DFT results

TaTi3C2Ge2 [Pmm2], -0.8% uniaxial strain along [001] | r²SCAN | longest distance from Ta to its first shell of neighbours 2.233 Å | mean transverse strain 0.173 %
Ta2Al3 [Cmcm] | r²SCAN | longest distance from Ta to its first shell of neighbours 3.065 Å